At the GGA-PBE level, RhYP (Pnma, no. 62) shows a net spin moment of 0.0 μB per atom. At the r²SCAN+U level, LaNiO3H (Pmc2_1, no. 26) shows a net spin moment of 0.0 μB per atom. At the r²SCAN level, Au7Pt2Li3 (P4/mmm, no. 123) shows a net spin moment of 0.0 μB per atom. According to GGA-PBE, Al2La2Br (R-3m, no. 166) has a net spin moment of 0.0 μB per atom. According to r²SCAN, Os3ReB (P-3m1, no. 164) has a net spin moment of 0.0 μB per atom. According to r²SCAN, BiAuCa (R3m, no. 160) has a net spin moment of 0.0 μB per atom. At the r²SCAN level, Pt5Ir2Ni7Ta6 (C2/m, no. 12) shows a net spin moment of 0.0 μB per atom. At the r²SCAN level, EuW2Si2C (P4/mmm) shows a net spin moment of 1.1 μB per atom. According to r²SCAN, NaBr2 (C2/m) has a net spin moment of 0.0 μB per atom. According to r²SCAN, V2FeS4 (C2/m, no. 12) has a net spin moment of 0.0 μB per atom. At the r²SCAN level, BeMnSi (P4/nmm, no. 129) shows a net spin moment of 0.0 μB per atom. According to r²SCAN, β-silver orthovanadate has a net spin moment of 0.0 μB per atom. At the r²SCAN+U level, Fe2NiNa3O6 (C2/m, no. 12) (remark: the magnetic order is undecided) shows a net spin moment of 0.0 μB per atom. At the r²SCAN+U level, Co3KO4 (Pmn2_1, no. 31) shows a net spin moment of 0.2 μB per atom. At the r²SCAN level, Gd2Sb (I4/mmm, no. 139) shows a net spin moment of 5.4 μB per atom. At the r²SCAN level, Tl2RhLa (Cmcm, no. 63) shows a net spin moment of 0.0 μB per atom. According to r²SCAN, BaSb2O4 (C2/c) has a net spin moment of 0.0 μB per atom. According to r²SCAN+U+rVV10, manganese(IV) oxyhydroxide (MnO(OH)2) (Cc, no. 9) has a net spin moment of 0.0 μB per atom. At the r²SCAN level, molybdenum triboride (MoB3) (R-3m, no. 166) shows a net spin moment of 0.0 μB per atom. At the r²SCAN+U+rVV10 level, manganese(III) oxide (Mn2O3) (Fdd2, no. 43) shows a net spin moment of 1.6 μB per atom. At the r²SCAN+rVV10 level, hexagonal LiZnSb (P63mc) shows a net spin moment of 0.0 μB per atom. At the r²SCAN level, ZnBa3S4 (P2_1/m, no. 11) shows a net spin moment of 0.0 μB per atom. According to r²SCAN, Ni4MnTh (F-43m, no. 216) has a net spin moment of 0.9 μB per atom. At the r²SCAN+U level, HfCoO3 (R-3, no. 148) shows a net spin moment of 0.0 μB per atom. According to r²SCAN, Li2SO4 (Cmcm) has a net spin moment of 0.0 μB per atom. At the r²SCAN level, IrSc2Li (Fm-3m, no. 225) shows a net spin moment of 0.0 μB per atom. According to r²SCAN, AuInPb (R-3m) has a net spin moment of 0.0 μB per atom. According to r²SCAN, IrCuO2 (R-3m, no. 166) has a net spin moment of 0.0 μB per atom. According to r²SCAN+rVV10, NpGeTe (I4/mmm) has a net spin moment of 0.0 μB per atom. At the r²SCAN level, ZnSi2N2Br4 (P2_1, no. 4) shows a net spin moment of 0.0 μB per atom. According to r²SCAN+rVV10, Pd2RbCsF6 (P6_3/mmc, no. 194) has a net spin moment of 0.0 μB per atom. At the r²SCANh level, CrTlF3 (I4/mcm, no. 140) shows a net spin moment of 0.0 μB per atom.